{"compound": "monoclinic O₂Zr", "space_group": "P2₁/c, monoclinic", "system": "nearest-neighbor La_Zr–Hᵢ pair, charge -1, spin 1/2, about C1 symmetry, nucleus: Zr with 7 O at 2.06 to 2.28 Å, 3.58 Å from the atom with the most spin", "method": "r2SCAN on HSE06 geometries", "remark": "not checked against measurements; this charge is never the stable one", "CQ(⁹¹Zr) [MHz]": -17.8}
{"compound": "ordered Hf₀.₅Zr₀.₅O₂", "space_group": "Pc, monoclinic", "system": "nearest-neighbor Mg_Hf–Y_Hf pair, polar orthorhombic phase, Hf and Zr in alternate (001) planes, charge 0, spin 1/2, about C1 symmetry, nucleus: Zr with 7 O at 2.06 to 2.27 Å, 2.1 Å from the atom with the most spin", "method": "HSE06 hybrid DFT", "remark": "a lower, rearranged state exists", "CQ(⁹¹Zr) [MHz]": -43.5, "EFG asymmetry (Vxx − Vyy)/Vzz": 0.26, "atomic spin population (Voronoi partitioning) [electrons]": -0.008, "atomic s spin population ρs (PAW sphere) [electrons]": -0.002, "integrated d spin density inside the atomic PAW sphere [electrons]": -0.007}